1. HfPdSi (space group P2₁/m, no. 11), (010) face, t_film = 3.9 Å: GGA-PBEsol surface energy 2.31 J m⁻²
2. ordered MoGe₀.₅Si₁.₅ (space group P4mm, no. 99), (110) face, t_film = 6.8 Å: r²SCAN surface energy 2.13 J m⁻²
3. TiNi4P2 (space group P42/mnm), (001) surface, 8.8 Å film: LDA (remark: doubtful: it includes the strain energy of another functional's geometry) surface energy 2.44 J m⁻²
4. Zr₂S (space group P3̄m1, no. 164), (112̄0) face, t_film = 3.5 Å: GGA-PBEsol surface energy 1.75 J m⁻²
5. Hf₂CN₄ (space group P3̄m1, no. 164), (112̄0) face, t_film = 8.8 Å: r²SCAN surface energy 1.51 J m⁻²
6. BaAg₂SiSe₂Te₂ (space group C2, no. 5), (100) face, t_film = 3.7 Å: HSE surface energy 0.19 J m⁻²
7. RuRhAl2 (space group Fm-3m), (110) surface, 4.2 Å film: GGA-PBEsol surface energy 2.60 J m⁻²
8. Cd2SeTe (space group Pmn21), (110) surface, 8.0 Å film: LDA (remark: doubtful: it includes the strain energy of another functional's geometry) surface energy 0.61 J m⁻²